First-principles data

According to HSE06, (V_O + N) near the interface of GaN(0001) with overlying Al2O3 (0.8 Å into the amorphous Al2O3 from interface 1, the Ga face, (0001), of GaN against Al2O3) (remark: one site in one model; a lower structure may be missing; not checked against measurements) has a passivation reaction energy (negative if exothermic) exchanging atoms with N2 molecules (Fermi level at mid-gap of GaN) of 0.42 eV and a passivation reaction energy (negative if exothermic) from NH3, releasing 3/2 H2 (Fermi level at mid-gap of GaN) of 1.54 eV.
At the PBEsol on HSE06 geometries level, an In_Ga-Va_N pair in wurtzite GaN (charge 0, spin 1/2, about Cs symmetry, nucleus: Ga with 3 N at 1.93 to 1.97 Å, 3.32 Å from the atom with the most spin, mean of 2 alike) (remark: the isotropic part lacks core polarization) shows an isotropic ⁶⁹Ga hyperfine coupling a of 575 MHz and an axial ⁶⁹Ga hyperfine coupling b (A∥ = a + 2b) of 23.2 MHz.
At the transition-state theory on PBEsol level, a single Cr adatom at a B step (with a triangular microfacet) of Pd(111) (remark: the same calculation in r2SCAN+rVV10 missed its lab check on barriers; the adatom is metastable, as it's lower once it enters or rearranges the surface; the prefactor is assumed, and may be tenfold off; only a scale, as the barrier is under 3 kT) shows a rate per path of descending the step by exchange (400 °C) of 2.1e+11 s⁻¹.
At the HSE06 level, an As_Si-P_C pair in 4H-SiC (space group P63mc) (on the hexagonal site of C and the quasi-cubic site of Si, net spin 1 μB at charge +1 and 0 μB at charge 0) (remark: one charge is never the lowest (negative U); the same atoms are lower as another defect) shows a mass-weighted displacement ΔQ between the charge states (+1/0) of 2.24 amu^½ Å and a largest displacement of an atom between the charge states (+1/0) of 0.24 Å.
At the LAK on r²SCAN geometries level, a Zn atom (bonded to 5 O; 3.34 Å from the defect) at an O vacancy (charge 0; the missing O was bonded to 3 In; nearest metals In at 1.7 Å, In at 2.3 Å, In at 2.5 Å, In at 3.0 Å and In at 3.2 Å) in amorphous InZnO_x (In/Zn = 2/1) (remark: such values missed their lab check; a learned potential made the glass; the structure isn't a minimum in HSE06; the sign means little, as η is near 1) shows a quadrupole coupling C_Q of ⁶⁷Zn of 20.4 MHz.
According to PBEsol on HSE06 geometries, an Al_Zr-W_Hf pair in hafnium zirconium oxide (HfZrO4) (space group Pc) (polar orthorhombic phase, Hf and Zr in alternate (001) planes, charge -2, spin 3/2, about C1 symmetry, nucleus: W with 6 O at 2.08 to 2.24 Å, part of the defect and with the most spin) has a net spin on the atom (in its Voronoi cell) of 2.007 electrons.
At the r2SCAN level, an O atom (bonded to 2 In and 1 Ga; 3.05 Å from the defect) at interstitial H (charge -1; as H on metal; nearest metals In at 1.8 Å, In at 2.1 Å, Ga at 2.7 Å, Ga at 2.8 Å and In at 3.2 Å) in In-Ga-Zn oxide (amorphous, 2:3:1 metal atomic ratio) (remark: such values missed their lab check; a learned potential made the glass; the structure isn't a minimum in HSE06; usually not the lowest form at this charge; includes a lasting rearrangement of the glass; the sign means little, as η is near 1) shows a quadrupole coupling C_Q of ¹⁷O of 3.52 MHz and a field-gradient asymmetry η of 0.98.
According to rev-vdW-DF2, SiH2CH3 on nickel-terminated δ-Ni2Si(100) (axes b < a < c) with a pre-existing silicon coverage of 13.4 atoms per nm² (1.05 nm² cell) (remark: the surface itself rearranges) has a net Bader charge on the adsorbate of 0.15 e, a work function change on adsorption of -0.34 eV and a highest harmonic wavenumber of the adsorbate of 3016 cm-1.
At the PBE0-D3(BJ)/SMD//B3LYP-D4 with no outer waters level, the solution-phase exchange [WO2(C2H3O2)(OH)2(H2O)]⁻ + C2H4O2 ⇄ [WO2(C2H3O2)2(OH)(H2O)]⁻ + H2O (solvent: water) (ligand, in any protonation state: acetate) (remark: not checked against measurements, and ωB97M-V/SMD's mean absolute error on binding constants is 9.3 log units) shows a log10 of the equilibrium constant at 25 °C of -1.7.
At the harmonic transition-state theory on r²SCAN+rVV10//rev-vdW-DF2 level, CH2C(OH)CHCO* → CH2C(O)CHCO* + H* on Pt(111) (remark: the same calculation in rev-vdW-DF2 missed its lab check on barriers) shows a log10 of the forward rate constant in s⁻¹ (200 °C) of 7.9, a log10 of the forward rate constant in s⁻¹ (300 °C) of 8.8, a log10 of the forward rate constant in s⁻¹ (400 °C) of 9.4, a log10 of the backward rate constant in s⁻¹ (300 °C, per site at unit coverages) of 7.5 and a log10 of the reaction probability per collision from the gas (300 °C) of 0.0.
According to HSE06 on r²SCAN geometries, a Ga atom (bonded to 4 O at 1.81 to 1.89 Å) in In-Ga-Zn oxide (amorphous, 1:4:1 metal atomic ratio) (defect-free, quenched sample 7) (remark: such values missed their lab check; a learned potential made the glass) has a quadrupole coupling C_Q of ⁷¹Ga of 12.4 MHz.
At the harmonic transition-state theory on optB88-vdW//rev-vdW-DF2 level, Zr(C2H5)Cl3* dissociation to Zr(C2H4)Cl3* + H* on the (110) face of Al-terminated D0₂₃ (ZrAl3-type) ZrAl3 (remark: the same calculation in rev-vdW-DF2 missed its lab check on barriers; the barrier may be too low, as DFT didn't follow the whole path) shows a log10 of the forward rate constant in s⁻¹ (200 °C) of 6.9, a log10 of the forward rate constant in s⁻¹ (300 °C) of 8.0, a log10 of the forward rate constant in s⁻¹ (400 °C) of 8.8 and a log10 of the backward rate constant in s⁻¹ (300 °C, per site at unit coverages) of 6.9.
At the r2SCAN level, O trapped at a vacancy of Si in ZrSi2 (space group Cmcm) (the lowest of the inequivalent Si sites, O next to 1 Si and 2 Zr) (remark: not checked against measurements) shows a binding energy of interstitial O to the vacancy (positive if they attract, without zero-point energy) of 1.10 eV and a binding energy of interstitial O to the vacancy (positive if they attract, with zero-point energy) of 1.12 eV.
At the r2SCAN level, a Zn atom (neighbours O at 1.97, 2.00 and 2.04 Å; H at 1.67 Å; nearest metal Zn at 2.79 Å; 1.67 Å from the defect) at an O vacancy holding one H (charge +1; as H on metal; the missing O was bonded to 4 Zn; nearest metals Zn at 1.9 Å, Zn at 1.9 Å, Zn at 2.4 Å, Zn at 3.1 Å and Zn at 3.2 Å) in amorphous In-Zn oxide (In:Zn = 1:2) (remark: not checked against measurements; a learned potential made the glass; without the cell's charged background, about 0.2 eV higher per unit of positive charge; with the core hole its sign may differ) shows an initial-state Zn 1s binding-energy shift (relative to its element's mean in the defect-free film) of 0.94 eV and an initial-state Zn 1s binding-energy shift (relative to the same atom without the defect) of 0.61 eV.
At the r²SCAN+rVV10 level, polar orthorhombic (Pca21) HfO2 with Ti on 6.25% of the cation sites ((111) film at -2% biaxial strain, one quasi-random Hf30Ti2O64 cell, uniform polarization reversal with the polar and spacer layers swapping roles) (remark: this method missed its lab check; real films switch at far lower fields) shows an intrinsic coercive field from the path's steepest slope (forward) of 13.8 MV/cm and an intrinsic coercive field from the path's steepest slope (backward) of 12.0 MV/cm.
According to RPBE//rev-vdW-DF2, the reaction H2* → 2 H* on Si-terminated Mo3Si(110) precovered with 17.7 H per nm² (1.35 nm² cell) (remark: not checked against measurements; an adsorbed state may be short-lived; the layer rearranges into a higher form than its reference, and a lower one may exist; the search may have missed a lower arrangement of the layer) has a reaction energy (each species adsorbed separately) of 0.25 eV.
At the BEEF-vdW on rev-vdW-DF2 geometries level, an ordered monolayer of the sulfonic acid C8H18O3S (R-SO3H → RSO3* + ½ H2, R = octyl) on bare Al(111) substrate (4.15 molecules per nm², 2 per cell) (remark: this kind of calculation missed its lab check; such changes were mostly too negative; a thicker slab binds a little more weakly) shows a change in work function on coating of -0.75 eV.
At the r²SCAN+rVV10 level, one CO2 molecule in glassy As2Se3 (at one cell's lowest site, centred 2.81 Å from the nearest atom of the undisturbed glass, closest contact O to As 3.11 Å, at rest) (remark: a learned potential made the glass) shows a harmonic wavenumber of the guest with the glass held still (highest mode) of 2390 cm-1, a harmonic wavenumber of the guest with the glass held still (2nd highest mode) of 1340 cm-1, a harmonic wavenumber of the guest with the glass held still (3rd highest mode) of 600 cm-1, a harmonic wavenumber of the guest with the glass held still (4th highest mode) of 570 cm-1, a harmonic wavenumber of the guest with the glass held still (5th highest mode) of 150 cm-1 and a harmonic wavenumber of the guest with the glass held still (6th highest mode) of 140 cm-1.
At the r²SCAN+rVV10 level, the etch step CH2F2(g) → CH2F (on 1 O and 1 Zr) + F (on 2 Zr), with the surface's Zr-O parted (CH2F2 breaking its C-F bond) on bare monoclinic ZrO2(001) (1.07 nm² cell) (remark: the surface is metastable, as it has a lower form) shows a F-C distance at the transition state (a bond that the reaction breaks) of 2.12 Å and a lower bound on the transition state's imaginary frequency of 373 cm-1.
At the transition-state theory on RPBE//r²SCAN+rVV10 level, the reaction N-AlH2(NEtMe2)* + NH3 → N-AlH(NH2)(NEtMe2)* + H2 (co-reactant's ligand exchange; following N-H* + AlH3(NEtMe2) → N-AlH2(NEtMe2)* + H2; the grafted Al is bonded to one N and two NH2 of the surface) on (10-10)-oriented AlN functionalized with a single NH2 at every surface Al site and a single H at every surface N site (0.93 nm² cell) (remark: r2SCAN+rVV10 missed its lab check on barriers; a ligand had already left the adsorbed group, unlike in the equation; the reference surface relaxed to a lower form; the starting fragment isn't quite the equation's) shows a log10 of the rate of crossing the barrier in s⁻¹ (from the gas at 1 Torr, per free site, 100 °C) of -8.6, a log10 of the rate of crossing the barrier in s⁻¹ (from the gas at 1 Torr, per free site, 200 °C) of -6.5, a log10 of the rate of crossing the barrier in s⁻¹ (from the gas at 1 Torr, per free site, 300 °C) of -5.1 and a log10 of the rate of crossing the barrier in s⁻¹ (from the gas at 1 Torr, per free site, 400 °C) of -4.1.
According to r²SCAN+rVV10, a C atom (in C2H6Al; bonded to 3 H and Al; C-Al 1.95 Å) of the adsorbed product of the step AlMe3 → AlMe2* + Me* on bare rutile TiO2(110) (coverage 0.87 per nm²) (remark: the product may have lower forms) has a shortest bond length C-H of 1.09 Å, a longest bond length C-H of 1.10 Å and a height above the adsorbate-free surface's top heavy atom of 2.8 Å.
According to HSE06 on r²SCAN geometries, a Ga atom (bonded to 5 O; to 4 O without the defect; 3.93 Å from the defect) at an O vacancy (charge 0; the missing O was bonded to 2 Ga and 2 Zn; nearest metals Zn at 2.1 Å, Ga at 2.2 Å, Ga at 2.2 Å, Zn at 2.3 Å and Ga at 3.5 Å) in amorphous GaZnO_x (Ga/Zn = 2/1) (remark: such values missed their lab check; a learned potential made the glass; the sign means little, as η is near 1) has a quadrupole coupling C_Q of ⁷¹Ga of -14.4 MHz.
According to rev-vdW-DF2, F in-diffusion at the Si/Ti-terminated C54-TiSi2(131) surface (axes a < b < c, the most weakly bound atom of an adsorbed layer of 9.5 F atoms/nm² (7 per cell), with the others left on the surface, from its most stable site on the surface to that up to 2.15 Å deep) (remark: not checked against measurements; metastable, as a structure with a displaced host atom lies lower; rough, as the saddle is mainly a motion of other atoms; the saddle leads to a state with another adatom moved) has a zero-point correction to the barrier of -0.01 eV and a rate prefactor (300 °C) of 2.5e+12 s⁻¹.
At the r²SCAN+rVV10//rev-vdW-DF2 level, the reaction H2O2* → OOH* + H* on Ir(111) precovered with 2.5 Me-amd per nm² (1.61 nm² cell, Me-amd: N,N'-dimethylacetamidinate) (remark: the same calculation in rev-vdW-DF2 missed its lab check on clean surfaces' barriers; any barrier to entering the layer is left out) shows an energy of the transition state relative to the gas-phase reactant of -0.53 eV.